{"formula": "amorphous indium gallium oxide with an atomic In:Ga ratio of 2:1", "case": "O atom (neighbours Ga at 2.07 Å (which has 5 O), In at 2.15 Å (6 O), In at 2.23 Å (5 O), In at 2.30 Å (6 O)), defect-free, quenched sample 5, 1 eV broadening, energy scale calibrated to ZnO's measured peak", "xc": "r2SCAN with half a core hole", "remark": "such values missed their lab check; a learned potential made the glass", "E_onset (O K-edge, σ = 0.25 Mb) [eV]": 531.69, "O K-edge XAS centroid (528–548 eV) [eV]": 538.32, "1st peak energy in O K-XANES (of 2 peaks) [eV]": 534.2, "photon energy of O K-edge absorption peak 2 of 2 [eV]": 539.4}
{"formula": "H/diamond(111) (one H on each outermost C)", "case": "band of the C-H stretch of CH bonded to three C (16 modes per cell), 0.9 nm² cell", "xc": "r2SCAN+rVV10", "⟨d⟩ of the stretching bonds [Å]": 1.106, "bond-parallel Cartesian force constant k_∥ between the two bonded atoms [eV/Å²]": 26.4}
{"formula": "AlN(0001), with three F for every four top Al atoms", "case": "intact adsorbed HF, coverage 1.00 per nm²", "xc": "r2SCAN on r2SCAN+rVV10 geometries", "remark": "the slab has an unscreened polarization field; partly dissociated, with a bond stretched by over 18%; a bond of the surface opens", "adsorption-induced vacuum level shift ΔE_vac (relative to the surface without adsorbate) [eV]": 0.60}
{"formula": "amorphous MgSiO3", "case": "reaction Mg-O + NH3 → Mg-NH2 + H-O of one molecule with one Mg-O bond, at one 2.09 Å bond picked as typical, with the attacked Mg bonded to 5 O, and the leaving O to 1 Si and 3 Mg at angles of 91°, 95° and 104° to the bond", "xc": "r2SCAN+rVV10", "remark": "barely checked against measurements; a learned potential made the glass; other bonds change too; probably about 0.2 eV too low, to judge by coupled cluster on molecules; the search is unsure in glasses with a metal; a higher saddle may lie on the way", "TS energy (relative to the isolated molecule and bare glass) [eV]": 2.41}
{"formula": "fluorinated bixbyite Y2O3(111), with 3.1 bridging F per nm²", "case": "recoil ejection of O from the surface, kick along the outward normal to the O atom, which has 3 O-Y bonds to the surface and lies 0.55 Å below the highest atom, 1.94 nm² cell at 0 K", "xc": "DFT-r2SCAN", "⟨d(O-Y)⟩ to the surface before the kick [Å]": 2.21, "net Bader charge of the kicked oxygen atom prior to recoil [e]": -1.45, "mean Bader charge ⟨q_Y⟩ of its bonding partners before the recoil [e]": 2.22}
{"formula": "clean β-Si3N4(0001) surface", "case": "Ti atom (bonded to 4 O, and to N of the surface) of intact adsorbed Ti(OiPr)4, coverage 0.67 per nm²", "xc": "PBEsol ΔSCF on r2SCAN+rVV10 geometries", "remark": "not checked against measurements; the surface is metastable, as it has a lower form; less sure, as electrons probably drifted into a level that the hole pulls down; less sure for a transition metal in a compound", "core-level Ti 2p3/2 binding-energy shift (relative to Ti bonded to 4 O in gaseous Ti(OiPr)4) [eV]": 0.79}
{"formula": "gaseous Mo(CO)5(OH2)", "case": "name: aquapentacarbonylmolybdenum", "xc": "binary-encounter-Bethe (BEB) theory on G0W0 levels//ωB97X-D3(BJ)", "remark": "not checked against measurements", "electron-impact TICS at 8 eV [Å²]": 0.139, "electron-impact TICS at 10 eV [Å²]": 1.27, "electron-impact TICS at 12 eV [Å²]": 2.32, "electron-impact TICS at 15 eV [Å²]": 3.82, "electron-impact TICS at 20 eV [Å²]": 8.31, "electron-impact TICS at 30 eV [Å²]": 15.6}
{"formula": "a free-standing (101) film of 8 cation layers cut from non-polar orthorhombic (Pbcn) Hf0.5Zr0.5O2", "case": "indexed on a 4.9 × 5.7 × 5.2 Å cell, Hf and Zr in alternate planes, bare", "xc": "LDA on r2SCAN+rVV10 geometries", "remark": "not checked against measurements; it may have no barrier to the lower form; only metastable", "magnitude of the vacuum-level offset between the two faces [eV]": 0.05}
{"formula": "zinc oxide (ZnO)", "case": "Cu on the Zn site paired with In on the Zn site, charge +1, spin 1/2, about C1 symmetry, nucleus: O with 2 Zn at 1.99 Å, 1 In at 2.03 Å and 1 Cu at 2.14 Å, 2.14 Å from the atom with the most spin", "xc": "PBEsol on HSE06 geometries", "remark": "rough, as it's sensitive to the k-mesh", "a_iso(¹⁷O) [MHz]": 3.57, "¹⁷O anisotropic HFCC A_aniso (A∥ = A_iso + 2A_aniso) [MHz]": -2.22}
{"formula": "gallium nitride (GaN)", "case": "Mg on the Ga site paired with a missing Ga atom, net spin 2 μB at charge +2 and 1 μB at charge +1", "xc": "DFT-HSE06", "remark": "the same atoms are lower as another defect; the carrier changes its orbital on the way; from an extrapolated curve; such barriers missed their lab check, and real ones can be far lower", "electron capture barrier from Marcus theory (initial charge state +2) [eV]": 1.66, "classical barrier for hole capture at charge state +1 (configuration-coordinate diagram) [eV]": 0.02, "non-radiative hole-capture barrier by Marcus theory, starting from charge state +1 [eV]": 0.01}
{"formula": "the aqueous cleavage of the W-O bond of WO2(OH)-OWO2OH (a cluster model of WO3) by HF2⁻ with NH4⁺", "case": "3 further explicit waters, etchant at 1 mol/L, its parts already together, a path on which the metal first binds the new group", "xc": "ωB97M-V/SMD//B3LYP-D4", "remark": "this method missed its lab check; the vibrations don't confirm a saddle; the metal has fewer neighbors than in many solids, so may react far more easily than its film; the metal may hold too few waters; ωB97M-V's barriers on metals are below measured ones; forms with a further bridge, which can be much lower, were left out", "maximum Gibbs energy rise from the reactants or any minimum to a later transition state at 25 °C [kJ/mol]": 55.2, "log10 of the per-bond transition state theory rate in s⁻¹ at 25 °C with 1 M preformed etchant complex": 3.1}
{"formula": "amorphous Ga-Zn oxide (Ga:Zn = 1:2)", "case": "O atom (bonded to 4 Zn; 2.70 Å from the defect) at an O vacancy holding one H (charge +1; as H on metal; the missing O was bonded to 1 Ga and 3 Zn; nearest metals Ga at 1.7 Å, Zn at 2.2 Å, Zn at 2.3 Å, Zn at 2.6 Å and Zn at 3.4 Å)", "xc": "DFT-r2SCAN", "remark": "such values missed their lab check; a learned potential made the glass", "¹⁷O quadrupole coupling C_Q (eQV_zz/h) [MHz]": 1.27, "η_Q": 0.85}
{"formula": "rock-salt PbSe", "sg": "Fm-3m", "case": "Au on Pb's site", "xc": "r2SCAN+rVV10", "QTAIM charge of the Au atom with the defect in the -1 charge state [e]": -0.06}
{"formula": "RhCl(CO)2 adsorbed on Rh(211) with an Si precoverage of 3.7 nm⁻²", "case": "1.07 nm² cell", "xc": "rev-vdW-DF2", "remark": "a bond is so stretched that an adsorbate may be little more than its pieces; a ligand is bound by another atom than usual; an adsorbed state may be short-lived; it may split as it lands", "minimum bond length from adsorbed-species rhodium to surface silicon [Å]": 2.31, "nearest-neighbor distance from adsorbate Rh to surface Rh [Å]": 2.83, "minimum bond length from adsorbed-species carbon to surface rhodium [Å]": 2.00, "minimum bond length from adsorbed-species chlorine to surface rhodium [Å]": 2.42, "r(Rh–C) within the adsorbate [Å]": 1.87, "longest C–O bond in the adsorbed species [Å]": 1.21}
{"formula": "aluminum arsenide (AlAs)", "case": "Si on the Al site paired with H in an interstitial position, charge 0, C3v symmetry, local vibrational mode: the highest of 2, mainly a stretch of Si-H", "xc": "DFT-r2SCAN", "KE(defect H)/KE(mode)": 0.97, "KE(defect Si)/KE(mode)": 0.03, "angle between ⟨111⟩ and the displacement of the defect H atom [deg]": 0}
{"formula": "antiparallel bilayer HfS2 sliding from AbC AcB to AbC BaC stacking", "case": "under a vertical pressure of 4 GPa, sites lettered from the bottom, anions in capitals", "xc": "optB86b-vdW", "remark": "not checked against measurements; this method probably binds layers somewhat too strongly", "interlayer sliding barrier [meV per unit cell]": 33.00, "sliding barrier per area ΔE/A [meV Å⁻²]": 2.920}